compound	system	method	distance from the P solute to the nearest Si atom [Å]	distance from the P solute to the nearest Ti atom [Å]	Bader partial charge of the P impurity atom [e]	Voronoi volume of the P solute [Å3]
P on the Ti site at the (113) twin boundary in C54 TiSi₂	most stable site, one solute atom per 0.72 nm², with a the shortest axis and c the longest	r2SCAN	2.44	2.56	-1.03	15.6